First-principles data

monoclinic Ga3AlN2P2 in Cm by r2SCAN => length of lattice vector a 6.100 Å, unit cell dimension b 3.520 Å, c 11.79 Å, density 4.344 g/cm^3, average nearest-neighbor distance 2.050 Å, average Ga nearest-neighbor distance 2.059 Å